Simulation summary

r²SCAN gives Ir2Ti2Pr (space group I4/mmm) a ρ of 10.42 g/cc, an E_hull (compound itself excluded from the hull) of -73 meV/atom and a DOS at the Fermi level of 0.97 per eV per atom.

r²SCAN predicts that LaMg3Ir (space group P21/m) has a cell volume per atom of 23.4 A^3/atom.

HSE predicts that defect chalcopyrite In2ZnTe4 has an ion-clamped dielectric constant of 7.99, a frequency of the lowest-lying optic mode at the zone centre of 53 1/cm and a maximum phonon frequency ω_max at Γ (with NAC) of 193 1/cm.

r²SCAN predicts that the (130) surface of K3Pd2O4 (space group Cmcm) has a vacuum work function of 3.35 eV.